Calculated properties

WTi2VC4 (R3m), (11-20) surface, 6.0 Å film by PET-OMAD-S (machine-learned potential) → γ_surf 3.37 J m⁻²
BiInMn2O6 (R3), As incorporated on the Bi sublattice (AsBi), substitution level 1/4 by r2SCAN+rVV10 → substitution energy 1.45 eV
MgMo4Ir5 (101) surface (P4/mmm), thickness t = 11.0 Å by PBEsol → DOS within ~0.2 eV of EF 0.810 states/eV per atom
Cs4LiNi5S8 (Cm), widely separated impurity pair by PBEsol (remark: doubtful: the moment doesn't fit the electron count, so bands are partly filled on this k-mesh) → calculated largest energy gap near the Fermi level 0.505 eV, calculated E_LUMO − E_HOMO 0.000 eV
V4Pt (R-3m) by MEAM (force field) → elastic stiffness coefficient c44 63.77 GPa, Poisson's ratio νH in the Hill approximation 0.325, polycrystalline P-wave velocity 5.346 km s⁻¹, transverse sound velocity vt of the polycrystalline aggregate 2.720 km s⁻¹, ΘD (elastic) 375.6 K
CsPbAs (010) surface (R3m), thickness t = 19.6 Å by LDA → E_vac − E_VBM 2.98 eV
chalcopyrite CuGaTe2, As incorporated on the Ga sublattice (AsGa), substitution level 1/8 by r2SCAN → lattice constant a 6.057 Å, unit-cell edge length c 12.06 Å, avg. dopant–NN distance (4 neighbors) 2.801 Å, relative change in volume per atom 1.219 %
NaCl-type InTe, Pd incorporated on the In sublattice (PdIn), substitution level 1/27 by HSE06 → DOS within ~0.4 eV of EF 0.393 states/eV per atom
Ca2Rh4AlSi3 (C222), In incorporated on the Si sublattice (InSi) (4-fold site), substitution level 1/9 by r2SCAN → lattice constant a 5.839 Å, lattice constant b 5.827 Å, unit-cell edge length c 10.08 Å, avg. dopant–NN distance (4 neighbors) 2.680 Å, relative change in volume per atom 1.915 %
LaRhSn3 (I4mm), (100) surface, 4.7 Å film by PET-MAD-S 1.6 (machine-learned potential) → γ_surf 0.81 J m⁻²
Nb2CSb (R-3m) by r2SCAN → lattice constant a 3.328 Å, unit-cell edge length c 20.19 Å
RbK2SbBr6 (R3), Cl incorporated on the Br sublattice (ClBr) (site 2 of 2), substitution level 1/18 by HISS → calculated largest energy gap near the Fermi level 4.205 eV, calculated E_LUMO − E_HOMO 4.205 eV
Ca3PtAl3Sn2, (10-10) thin film, about 12 Å thick, orientation given in the ordered crystal's axes, with lithium in place of the outermost calcium by r2SCAN → DOS within ~0.2 eV of EF 0.458 states/eV per atom
LaY2Fe4Ni5 (C2) by MACE-MPA-0 (machine-learned potential) → bulk elastic modulus 107 GPa
TaNbMoAl9 (Fmm2), neutral H interstitial, 36-atom cell, from the pure elements by PBEsol → formation enthalpy 0.95 eV
PdSn6Bi2 (P31m), neutral Bi vacancy (VBi), calculated in a cell of 27 atoms by HSE06 → DOS within ~0.4 eV of EF 0.396 states/eV per atom
SrSc2O4 (Fd-3m), Hg substituting for Sc, 1 in 8 by optB88-vdW → total magnetic moment per cell 1 μ_B, largest local spin magnetic moment μ_spin 0.185 μ_B
IrCuO4 (110) surface (I4_1md), thickness t = 4.4 Å by HSE06 (remark: doubtful: it includes the strain energy of another functional's geometry) → γ_surf 0.95 J m⁻²
In2CuMnS4 (I-42m) by r2SCAN+rVV10 → DOS within ~0.4 eV of EF 0.343 states/eV per atom, degree of spin polarisation around EF -45.50 %, largest local spin magnetic moment μ_spin 4.164 μ_B
FeCo2PdNi4 (Pmmm) by r2SCAN-L → total magnetic moment per atom 1.16 μB per atom
Ru2RhAl3 (P4/mmm), Mn incorporated on the Rh sublattice (MnRh), substitution level 1/4 by rMS-RPBEl → DOS within ~0.4 eV of EF 0.527 states/eV per atom, degree of spin polarisation around EF -6.57 %, total magnetic moment per cell 3.648 μ_B, largest local spin magnetic moment μ_spin 3.288 μ_B
TiCoAl (Cmcm), neutral Ti-on-Al antisite (TiAl), 36-atom host supercell, chemical potentials taken from the elemental phases by HSE06 (remark: doubtful: it includes the strain energy of another functional's geometry) → formation enthalpy 1.08 eV
W (Im-3m), substitutional Ta dopant (TaW), substitution level 1/32 by HSE06 (remark: doubtful: it includes the strain energy of another functional's geometry) → substitution energy -0.64 eV
ScHf2ZrN4 (P2/m), neutral Sc vacancy (VSc), 32-atom host supercell, chemical potentials taken from the elemental phases by PET-MAD-S 1.6 (machine-learned potential) → formation enthalpy 3.22 eV
Mg6Rh2Pd (10-10) surface (P-3m1), thickness t = 7.8 Å by HSE06 → calculated Eg 0.00 eV
anti-bixbyite Mg3N2, Pt incorporated on the Mg sublattice (PtMg), substitution level 1/24 by HSE06 → substitution energy 3.74 eV
ordered Zr0.75Ti0.25CoGe (Pm) by PBEsol → DOS within ~0.4 eV of EF 0.744 states/eV per atom, energy relative to the composition-weighted average of ZrCoGe and TiCoGe in their Pnma forms 9.518 meV per atom
SO3 (P21/c), Se substituting for O (site 2 of 3), 1 in 24 by rVV10 → substitution energy 3.09 eV
InGaS2 (P21/m) by HISS → calculated Eg 1.68 eV
Pd7SnP2Te2 (I4/mmm), Cl incorporated on the Te sublattice (ClTe), substitution level 1/4 by r2SCAN → lattice constant a 3.928 Å, unit-cell edge length c 28.57 Å, avg. dopant–NN distance (5 neighbors) 2.763 Å, relative change in volume per atom -0.953 %
Hf4VGa3 (100) surface (I4/mcm), thickness t = 10.4 Å by r2SCAN → γ_surf 2.05 J m⁻²
La5As4Bi (R-3m) by PBEsol → bulk elastic modulus 67 GPa